Simulation summary

CdGeNAs (space group P3m1), neutral N interstitial, 36-atom cell, from the pure elements; GGA-PBE (remark: doubtful); defect formation energy 1.48 eV
ordered Sn0.5Ge0.25Si0.25O2 (space group Pmmm), neutral Ge_Sn center (site 1 of 2), 24-atom host supercell, chemical potentials taken from the elemental phases; GGA-PBE; defect formation energy -0.01 eV
InGa2N3 (space group P63mc), neutral In vacancy, 36-atom cell, from the pure elements; GGA-PBE (remark: doubtful: it includes the strain energy of another functional's geometry); defect formation energy 5.41 eV
ordered CsGeBr1.5I1.5 (space group Cm), neutral V_Br center (next to 1 Ge), 30-atom host supercell, chemical potentials taken from the elemental phases; PBE+D3(BJ) (remark: doubtful: it includes the strain energy of another functional's geometry); defect formation energy 3.17 eV
AlAs6Ga5 (space group Pm), neutral V_Ga center (site 1 of 5), 24-atom host supercell, chemical potentials taken from the elemental phases; PBEsol+D3(BJ) (remark: doubtful: it includes the strain energy of another functional's geometry); defect formation energy 3.40 eV
alpha-germanium nitride, neutral V_N center (site 4 of 4), in the nitrogen-rich limit, using a cell of 28 atoms; DFT-LDA (remark: doubtful: it includes the strain energy of another functional's geometry); defect formation energy 3.76 eV
L12 Ga3Lu, neutral Lu_Ga center, in the gallium-rich limit, using a cell of 32 atoms; MACE-MPA-0 (machine-learned potential); defect formation energy 2.76 eV
AlTa (space group R-3m), neutral V_Ta center, in the tantalum-rich limit, using a cell of 32 atoms; MACE-MPA-0 (machine-learned potential); defect formation energy 2.01 eV